DFT results

1. Ca3P2 (tricalcium diphosphide) (P63/mmc): HSE06 (remark: doubtful: two programs disagree under PBEsol) formation enthalpy -1.12 eV per atom; vs experimental value: Ca3P2 (phase not stated): formation enthalpy = -506.5 kJ/mol (298 K, relative to white phosphorus)
2. O4 Pb1 Si1 (F-43m): r2SCAN formation enthalpy -1.62 eV per atom
3. Eu1 Ni1 Sn3 (I4mm): BEEF-vdW (remark: doubtful: it includes the strain energy of another functional's geometry) formation enthalpy -0.39 eV per atom
4. C2H9N4O4Bi (Cc): r2SCAN+rVV10 formation enthalpy -0.64 eV per atom
5. Co2 Ni7 Pt2 (C2/m): r2SCAN (remark: doubtful: it includes the strain energy of another functional's geometry) formation enthalpy -0.04 eV per atom
6. Co1 Fe1 Ni5 Pt1 (Pmm2): PBEsol formation enthalpy -0.06 eV per atom
7. CoRuNi4Zn2C2 (I4/mmm): rev-vdW-DF2 (remark: doubtful: it includes the strain energy of another functional's geometry) formation enthalpy -0.05 eV per atom
8. Cd6 Cu1 (R-3): HSE06 formation enthalpy 0.04 eV per atom
9. Mn5Fe2Co3 (P4/mmm): OFR2 (remark: doubtful: it includes the strain energy of another functional's geometry) formation enthalpy -0.04 eV per atom
10. AuCu5Sn6 (C2/m): optB88-vdW (remark: doubtful: it includes the strain energy of another functional's geometry) formation enthalpy 0.08 eV per atom
11. Pb3CdS4 (Pmn21): HSE06 formation enthalpy -0.53 eV per atom
12. Sr2CdPBi (Cmc21): AM05 (remark: doubtful: it includes the strain energy of another functional's geometry) formation enthalpy -0.77 eV per atom
13. Fe3 O3 S2 Sr2 (Pbam): PBEsol formation enthalpy -1.51 eV per atom
14. Cl1 Se1 Y1 (Pmmn): r2SCAN+D3(BJ) formation enthalpy -2.42 eV per atom
15. In3 O14 Si2 Ta1 Zn3 (P321): MACE-MPA-0 (machine-learned potential) formation enthalpy -2.09 eV per atom
16. Cd4 Hg1 Se2 Te3 (R3m): HSE06 formation enthalpy -0.57 eV per atom
17. Nb1 Si1 (P63/mmc): r2SCAN formation enthalpy -0.32 eV per atom
18. PtAuPb2 (R-3m): LDA (remark: doubtful: it includes the strain energy of another functional's geometry) formation enthalpy 0.03 eV per atom
19. Ag2 Cu1 In2 Pt1 (P3m1): SOGGA formation enthalpy -0.12 eV per atom
20. As1 Co4 O4 P3 (Cm): HSE06 (remark: doubtful: it includes the strain energy of another functional's geometry) formation enthalpy -0.97 eV per atom
21. Ba1 Zn1 (Pnma): PBEsol formation enthalpy -0.13 eV per atom
22. S1 Se1 Sn3 Te1 (Cm): WC (remark: doubtful) formation enthalpy -0.45 eV per atom
23. cinnabar (HgS) (P3221): PET-MAD-S 1.6 (machine-learned potential) (remark: doubtful: it includes the strain energy of another functional's geometry) formation enthalpy -0.26 eV per atom; vs experimental value: formation enthalpy = -58.16 kJ/mol (298 K, red form)
24. Se3 Ta4 Te1 Ti4 (I4mm): BEEF-vdW formation enthalpy -0.64 eV per atom